First-principles data

r2SCAN meta-GGA gives Au2Ga2Se3S (C2) an elastic constant (C44) of 14.9 GPa, an elastic constant (C55) of 8.9 GPa, an elastic constant (C66) of 32.3 GPa, an elastic constant (C15) of 0.2 GPa, an elastic constant (C25) of 7.0 GPa and an elastic constant (C35) of 3.9 GPa.
r2SCAN meta-GGA gives Mg₃Rh₄In (R-3m) an elastic constant (C11) of 242 GPa, an elastic constant (C12) of 94.6 GPa, an elastic constant (C13) of 82.6 GPa, an elastic constant (C33) of 254 GPa, an elastic constant (C44) of 63.3 GPa and an elastic constant (C14) of -13.8 GPa.
r2SCAN meta-GGA predicts that Ga₅Al₃ (C2/m) has an elastic constant (C11) of 85.7 GPa, an elastic constant (C12) of 67.2 GPa, an elastic constant (C13) of 57.1 GPa, an elastic constant (C22) of 64.2 GPa, an elastic constant (C23) of 73.0 GPa and an elastic constant (C33) of 75.0 GPa.
r2SCAN meta-GGA gives Ta2GaC MAX phase (P63/mmc) an elastic constant (C11) of 351 GPa, an elastic constant (C12) of 117 GPa, an elastic constant (C13) of 159 GPa, an elastic constant (C33) of 330 GPa and an elastic constant (C44) of 155 GPa.
r2SCAN meta-GGA gives Sr₂Au₃Al₆ (P-62m) an elastic constant (C11) of 126 GPa, an elastic constant (C12) of 54.0 GPa, an elastic constant (C13) of 52.3 GPa, an elastic constant (C33) of 106 GPa and an elastic constant (C44) of 38.7 GPa.
r2SCAN meta-GGA predicts that Y₆ZrO₁₂ (R-3) has an elastic constant (C11) of 260 GPa, an elastic constant (C12) of 122 GPa, an elastic constant (C13) of 102 GPa, an elastic constant (C33) of 259 GPa, an elastic constant (C44) of 75.4 GPa and an elastic constant (C14) of 0.1 GPa.
r2SCAN meta-GGA predicts that CaRhGa (P4/nmm) has an elastic constant (C11) of 125 GPa, an elastic constant (C12) of 47.9 GPa, an elastic constant (C13) of 32.9 GPa, an elastic constant (C33) of 76.8 GPa, an elastic constant (C44) of 29.8 GPa and an elastic constant (C66) of 58.9 GPa.
r²SCAN+rVV10 gives Ni₂CuBi₄ (Cmcm) an elastic constant (C44) of 5.8 GPa, an elastic constant (C55) of 10.3 GPa and an elastic constant (C66) of 0.2 GPa.